Computed values

* LaRhNiAl2 (P4/nmm), (100) surface, 8.5 Å film: PBEsol work function Φ 3.9 eV
* TaRuCu2 (100) surface (I4/mmm), slab thickness = 3.6 Å: r2SCAN work function Φ 4.2 eV
* Ti2Ta2C3 (C2/m), (001) surface, 15.5 Å film: PBEsol work function Φ 3.3 eV
* Ru4FeIr4 (I4/mmm), (110) surface, 11.3 Å film: r2SCAN+rVV10 work function Φ 5.2 eV